Simulation summary

Al3 Ba1 Ga1 O7 [P63, #173] by PBEsol => electron effective mass m* 0.39 m₀
Bi3As5Se12 [Pm] by r2SCAN => electron effective mass m* 0.31 m₀
In1 Sc1 Se3 Zn1 [P21/m, #11] by HSE06 => electron effective mass m* 0.63 m₀
Br4 Sb4 Se1 Te3 [P3m1, #156] by LDA => electron effective mass m* 0.25 m₀
Ac1 Bi1 Li2 Rb1 Sb1 [C2/m, #12] by mBEEF (remark: doubtful) => electron effective mass m* 0.61 m₀
Na2 O4 Rb1 Sb1 [I-42m, #121] by MS-PBEl => electron effective mass m* 0.48 m₀
Ba2 N3 P1 [Cmcm, #63] by r2SCAN (remark: doubtful) => electron effective mass m* 0.56 m₀
InGaSe3 [Cc] by MGGAC => electron effective mass m* 0.22 m₀
Sr3PbO4 [Pm-3m] by PBEsol => electron effective mass m* 0.31 m₀
As1 Cs1 H1 [C2/m, #12] by PBEsol (remark: doubtful) => electron effective mass m* 0.41 m₀
O5 Se1 U1 [P21/m, #11], ultrathin sheet, 1 layer thick by HSE06+D3(BJ) => electron effective mass m* 5.32 m₀
As1 Br2 Mg2 Sb1 Te4 [Cm, #8] by GAM (remark: doubtful) => electron effective mass m* 0.32 m₀
Mg1 Pb2 S3 [P-3m1, #164] by r2SCAN+SOC => electron effective mass m* 0.33 m₀
F1 H1 Mg4 N2 [Imma, #74] by r2SCAN => electron effective mass m* 0.71 m₀
Mg6 S1 Te5 [C2/m, #12] by N12 (remark: doubtful) => electron effective mass m* 0.23 m₀
As1 Mg1 P1 Si1 [Cc, #9] by HSE06 => electron effective mass m* 0.34 m₀
Al5P4Sb [Imm2] by mTASK (remark: doubtful) => electron effective mass m* 0.31 m₀
Al1 Ba2 Li1 S4 [P21/m, #11] by PBEsol => electron effective mass m* 0.48 m₀
CuNbO3 [R-3] by PBEsol (remark: doubtful) => electron effective mass m* 2.16 m₀
B4P3Sb [I-42m] by r2SCAN => electron effective mass m* 0.30 m₀
Hf5S8Se2 [C2/m] by LDA (remark: doubtful) => electron effective mass m* 0.56 m₀
Na2AgCl3 [I4/mmm] by N12-SX => electron effective mass m* 0.40 m₀
Al1 In2 Te3 [C2/m, #12] by r2SCAN+D3(BJ) => electron effective mass m* 0.26 m₀
Cs3 Na1 Te4 [Immm, #71] by HISS+SOC => electron effective mass m* 0.27 m₀
Cl3 Li2 Tl1 [Immm, #71] by r2SCAN => electron effective mass m* 0.56 m₀
B5PAs3Sb [R3m] by PBEsol => electron effective mass m* 0.32 m₀
SnGeS3 [P21/c], sheet, 2 layers by r2SCAN => electron effective mass m* 0.71 m₀
Sr2Ca2SiGe [Imma] by optPBE-vdW => electron effective mass m* 0.36 m₀
Be1 Br3 Cs1 [Cmc21, #36] by r2SCAN => electron effective mass m* 0.36 m₀
Cu2SnCl6 [R3], sheet, 1 layer by r2SCAN+D3(BJ) => electron effective mass m* 0.55 m₀
As1 In3 S3 [Cm, #8] by rMS-RPBEl => electron effective mass m* 0.14 m₀
Au2 N4 Se1 Te1 [P1, #1] by rev-vdW-DF2 (remark: doubtful) => electron effective mass m* 0.80 m₀